We ran transition-state theory on HSE06-D3(BJ)//r2SCAN+rVV10 on HfCl4 adsorbed on a full inhibitor layer of 1,3-dimethylimidazol-2-ylidene (bound by IMe + H* → C5H9N2*; 0.8 per nm²) on a-HfO₂ (6.7 OH/nm²) (supercell area 1.19 nm², p_gas = 10 Pa) (remark: not checked against measurements; one patch of a glass that a learned potential made; with estimated vibrations) and found that its log10 of the equilibrium fractional coverage of the molecular (non-dissociated) precursor state at 250 °C, ignoring its reactions is 0.0.

We ran transition-state theory on r2SCAN+rVV10 on tricarbonyl(trimethylenemethane)ruthenium adsorbed on a full inhibitor layer of (3-aminopropyl)triethoxysilane (bound by APTES → SiC9H22NO3* + ½ H2; 1.3 per nm²) on bare Ru(0001) (1.57 nm² cell, gas at 10 Pa) (remark: not checked against measurements; it binds more strongly between the inhibitors; with estimated vibrations) and found that its log10 of the equilibrium fractional coverage of the molecular (non-dissociated) precursor state at 250 °C, ignoring its reactions is -8.6.

We ran transition-state theory on r2SCAN+rVV10 on bis(cyclopentadienyl)ruthenium adsorbed on NH₂/H-terminated Si(100)-(2×1) (one of each per dimer, all NH₂ on the same side of the dimer row) (supercell area 1.18 nm², p_gas = 10 Pa) (remark: not checked against measurements) and found that its log10 of the equilibrium fractional coverage of the molecular (non-dissociated) precursor state at 250 °C, ignoring its reactions is -6.8.

We ran transition-state theory on ωB97M-V//r2SCAN+rVV10 on bis(2,4-dimethylpentadienyl)ruthenium adsorbed on a-Al₂O₃ (7.2 OH/nm²) (supercell area 2.22 nm², p_gas = 10 Pa) (remark: not checked against measurements; one patch of a glass that a learned potential made; the slab has a lower form) and found that its log10 of the equilibrium fractional coverage of the molecular (non-dissociated) precursor state at 250 °C, ignoring its reactions is -3.0.

We ran transition-state theory on HSE06-D3(BJ)//r2SCAN+rVV10 on methoxo(methyl)bis(methylcyclopentadienyl)hafnium adsorbed on (101) face of α-cristobalite (SiO₂) bearing 4.9 NH₂ groups per square nanometer (supercell area 1.63 nm², p_gas = 10 Pa) (remark: not checked against measurements; the slab has a lower form; the surface is metastable, as it has a lower form) and found that its log10 of the equilibrium fractional coverage of the molecular (non-dissociated) precursor state at 250 °C, ignoring its reactions is -5.6.

When tricarbonyl(trimethylenemethane)ruthenium adsorbed on pristine Cu(110) (supercell area 1.08 nm², p_gas = 10 Pa) is calculated with transition-state theory on r2SCAN+rVV10 (remark: the adsorbed molecule has a nearly broken bond), the log10 of the equilibrium fractional coverage of the molecular (non-dissociated) precursor state at 250 °C, ignoring its reactions is 0.0.

When H2O adsorbed on a full inhibitor layer of ethanol (bound by EtOH + OH* → C2H5O* + H2O; 5.7 per nm²) on model of the native oxide film on cobalt, wurtzite CoO(0001) with bridging OH at a surface density of 5.7 nm⁻² (supercell area 1.40 nm², p_gas = 10 Pa) is calculated with transition-state theory on rev-vdW-DF2//r2SCAN+rVV10 (remark: r2SCAN+rVV10 missed its lab check on layers' densities and losses; includes a rearrangement of the surface; the reference surface relaxed to a lower form; this method nearly closes the oxide's gap), the log10 of the equilibrium fractional coverage of the molecular (non-dissociated) precursor state at 250 °C, ignoring its reactions is -6.3.

We ran transition-state theory on optB88-vdW//r2SCAN+rVV10 on MoCl5 adsorbed on a full inhibitor layer of diethyl disulfide (bound by Et2S2 → 2 C2H5S*; 2.8 per nm²), less one molecule per cell, on bare (100) face of TiN (supercell area 1.78 nm², p_gas = 10 Pa) (remark: not checked against measurements; the adsorbed precursor is ionized, so this holds only at about one per cell; with estimated vibrations) and found that its log10 of the equilibrium fractional coverage of the molecular (non-dissociated) precursor state at 400 °C, ignoring its reactions is -0.7.

When bis(ethylcyclopentadienyl)ruthenium adsorbed on a full inhibitor layer of phenol (bound by phenol → C6H5O* + H*; 1.7 per nm²), less one molecule per cell, on amorphous Si₃N₄ surface with 4.3 NH₂ nm⁻² and 4.3 NH nm⁻² (supercell area 1.16 nm², p_gas = 10 Pa) is calculated with transition-state theory on ωB97M-V//r2SCAN+rVV10 (remark: not checked against measurements; one patch of a glass that a learned potential made; the slab has a lower form; with estimated vibrations), the log10 of the equilibrium fractional coverage of the molecular (non-dissociated) precursor state at 250 °C, ignoring its reactions is -2.1.

We ran transition-state theory on rev-vdW-DF2//r2SCAN+rVV10 on HfCl4 adsorbed on a full inhibitor layer of aniline (bound by aniline → C6H6N* + ½ H2; 3.5 per nm²) on (2×1)-O/W(110) with 1/2 ML of O at 3-fold sites (supercell area 1.70 nm², p_gas = 10 Pa) (remark: not checked against measurements; with estimated vibrations) and found that its log10 of the equilibrium fractional coverage of the molecular (non-dissociated) precursor state at 250 °C, ignoring its reactions is -10.3.

We ran transition-state theory on rev-vdW-DF2//r2SCAN+rVV10 on H2 adsorbed on amorphous TiO2 with 4.1 OH per nm², carrying the product of O-H* + Ru(C6H6)(chd) → O-Ru(C6H6)(chd·H)* (1.46 nm² cell, gas at 10 Pa) (remark: not checked against measurements; one patch of a glass that a learned potential made) and found that its log10 of the equilibrium fractional coverage of the molecular (non-dissociated) precursor state at 250 °C, ignoring its reactions is -7.7.

We ran transition-state theory on optB88-vdW//r2SCAN+rVV10 on MoO2Cl2 adsorbed on a full inhibitor layer of butanethiol (bound by BuSH → C4H9S* + ½ H2; 5.9 per nm²), less one molecule per cell, on pristine Mo(110) (supercell area 1.54 nm², p_gas = 10 Pa) (remark: not checked against measurements; it binds more strongly between the inhibitors; the adsorbed precursor is ionized, so this holds only at about one per cell; with estimated vibrations) and found that its log10 of the equilibrium fractional coverage of the molecular (non-dissociated) precursor state at 400 °C, ignoring its reactions is -6.4.